Simulation summary

rev-vdW-DF2 predicts that the band of the antisymmetric Si-O stretch of O bonded to two Si (one mode per cell) at the reacting site before the step O-SiMe3* + MoO2Cl2 → O-MoO2Cl* + SiMe3Cl (earlier: SiMe3(NMe2) binds at O-H and loses NMe2 as HNMe2) on α-cristobalite SiO2(101) with 4.9 single silanols per nm² (1.6 nm² cell) (remark: not checked against measurements) has an IR intensity per cell from the dynamic dipole normal to the surface of 340 km/mol.